Compound & Space group & Case & Method & Remark & Result \\
\hline
Mo$_{4}$Se$_{5}$S$_{3}$ & Cm & point defect Sb$_{Mo}$ (site 2 of 4), 1-in-8 replacement & PBE+D3(BJ) & doubtful: the moment doesn't fit the electron count, so bands are partly filled on this k-mesh & total magnetic moment per cell 0.875 Bohr magnetons; highest spin moment of any atom 0.181 Bohr magnetons \\
CaC2-type BaO$_{2}$ & - & point defect Cl$_{O}$, Cl doping level: 10% & r2SCAN+rVV10 & - & total magnetic moment per cell 1 Bohr magnetons; highest spin moment of any atom 0.627 Bohr magnetons \\
InAlGaN$_{3}$ & Pmm2 & neutral point defect V$_{Ga}$, 24-atom supercell & PBE & - & total magnetic moment per cell 3 Bohr magnetons; highest spin moment of any atom 0.532 Bohr magnetons \\
K$_{2}$Se & I4/mmm & point defect Bi$_{Se}$, 1-in-8 doping, with +1.5% equibiaxial strain parallel to (001) & BLYP+D3(BJ) & - & total magnetic moment per cell 1 Bohr magnetons; highest spin moment of any atom 0.672 Bohr magnetons \\
rock-salt ZnO & - & neutral point defect V$_{Zn}$, 32-atom supercell & LDA & doubtful: the moment doesn't fit the electron count, so bands are partly filled on this k-mesh & total magnetic moment per cell 0.571 Bohr magnetons; highest spin moment of any atom 0.034 Bohr magnetons \\
Pb$_{6}$Zr$_{3}$Ti$_{3}$O$_{16}$Cl$_{2}$ & Cm & intermediate defect pair & r²SCAN & - & total magnetic moment per cell 2 Bohr magnetons; highest spin moment of any atom 0.641 Bohr magnetons; energy change ΔE on forming the pair from isolated defects -1.285 eV \\
beta-Ge$_{3}$N$_{4}$ & P6$_{3}$/m & point defect Al$_{Ge}$, Al doping level: 8.33% & PBEsol & doubtful & total magnetic moment per cell 0.278 Bohr magnetons; highest spin moment of any atom 0.149 Bohr magnetons \\
rhombohedral Ca$_{3}$SiO$_{5}$ & R3m & point defect N$_{O}$ (site 6 of 9), 1-in-15 replacement & PBEsol & - & total magnetic moment per cell 1 Bohr magnetons; highest spin moment of any atom 0.446 Bohr magnetons \\
graphite (C) & P6$_{3}$/mmc & neutral point defect H$_{i}$, 36-atom supercell & r²SCAN & doubtful: the moment doesn't fit the electron count, so bands are partly filled on this k-mesh & total magnetic moment per cell 0.558 Bohr magnetons; highest spin moment of any atom 0.091 Bohr magnetons \\
hexagonal La$_{2}$O$_{3}$ & - & point defect P$_{O}$ (6-fold site), 1-in-18 doping, with +1.5% equibiaxial strain parallel to (0001) & PBEsol & - & total magnetic moment per cell 1 Bohr magnetons \\
Li$_{3}$GaAl$_{2}$O$_{6}$ & C2/m & neutral point defect V$_{Li}$ (site 1 of 2), 36-atom supercell & PBEsol & - & total magnetic moment per cell 0.960 Bohr magnetons; highest spin moment of any atom 0.097 Bohr magnetons \\
Cd$_{5}$HgS$_{6}$ & P3m1 & neutral point defect V$_{Cd}$ (site 4 of 5), 36-atom supercell & PBEsol & doubtful & total magnetic moment per cell 0.416 Bohr magnetons; highest spin moment of any atom 0.048 Bohr magnetons \\